Calculated properties

AlMg3LiTe5 (C222) by r2SCAN => net magnetization 0.0 μ_B/atom
Re4Al5Zn3O11N5 (R3m) by r2SCAN => r2SCAN electronic dielectric constant 5.12
(001) BiRh2Sb surface (P2_1/m) by r2SCAN => r2SCAN E_ads(H2, molecular) -0.24 eV
(0001) Ga7Ge9Te8 surface (R3m) by optB86b-vdW => specific surface energy 0.2 J/m2
(100) Ta3B2 surface (P4/mbm) by r2SCAN => work function Φ 4.2 eV
B2AsP (I-42d) by r2SCAN => density 4.19 g/cc, E_compound − E_competing phases 19 meV atom⁻¹, cohesive energy Ec 4.93 eV atom⁻¹
YSc2SbO7 (Cmcm), interstitial Ar by r2SCAN, against HSE06's band edges => depth of the donor charge transition level from the CBM 3.63 eV, EA − EV 4.14 eV, distance of the deepest charge transition level from the closer band edge 1.71 eV
CsZr3N4 (P63/mmc) by r2SCAN+rVV10 => weighted surface energy γ̄ (Wulff shape) 0.64 J/m2, percentage of total facet area from the dominant form in the equilibrium morphology 72 %, degree of flatness of the equilibrium particle shape 5.04, elongation ratio of the Wulff shape 1
double perovskite TaAlCa2O6 by r2SCAN => density 5.77 g/cc, E_compound − E_competing phases -31 meV atom⁻¹, cohesive energy Ec 6.64 eV atom⁻¹
ZnBeGe2N4 (I-4) by HSE06 => calculated band gap 3.8 eV
Cs2BeAlTiO8As (Pc) by HSE06 => atomic volume 17 Å³/atom
ZnRu2W (Fm-3m) by PBEsol => net magnetization 0.0 μ_B/atom